{"compound": "Zn3Sb4O6F6", "space_group": "I-43m", "method": "r2SCAN, static, by perturbation theory", "static SHG d_max (parallel polarizations) [pm/V]": 1.45, "static powder d_eff [pm/V]": 1.06}
{"compound": "Ba2Y3Si2O8F5", "space_group": "Pba2", "method": "r2SCAN, static, by perturbation theory", "static SHG d_max (parallel polarizations) [pm/V]": 0.88, "static powder d_eff [pm/V]": 0.47}
{"compound": "Li4Al3Ge3O12Cl sodalite", "method": "r2SCAN, static, by perturbation theory", "static SHG d_max (parallel polarizations) [pm/V]": 0.62, "static powder d_eff [pm/V]": 0.45}
{"compound": "tungsten bronze K2LaNb5O15", "method": "the static χ⁽²⁾, static, by perturbation theory", "static SHG d_max (parallel polarizations) [pm/V]": 0.00, "static powder d_eff [pm/V]": 0.00}
{"compound": "thallium fluoride (TlF)", "space_group": "Pbcm", "method": "the static χ⁽²⁾, static, by perturbation theory", "static SHG d_max (parallel polarizations) [pm/V]": 0.00, "static powder d_eff [pm/V]": 0.00}
{"compound": "Li2BaGeO4", "space_group": "P63cm", "method": "r2SCAN, static, by perturbation theory", "static SHG d_max (parallel polarizations) [pm/V]": 1.55, "static powder d_eff [pm/V]": 0.77}
{"compound": "LiBiTi2O6", "space_group": "R3", "method": "r2SCAN, static, by perturbation theory", "static SHG d_max (parallel polarizations) [pm/V]": 27.71, "static powder d_eff [pm/V]": 16.73}
{"compound": "damaraite (Pb3O2(OH)Cl)", "method": "r2SCAN, static, by perturbation theory", "static SHG d_max (parallel polarizations) [pm/V]": 4.66, "static powder d_eff [pm/V]": 1.92}